Computed values

SnCdCu2SeS3 (Cm); r2SCAN+rVV10; K_0 72 GPa
Ca5Ge3 (I4/mcm); r2SCAN+rVV10; K_0 43 GPa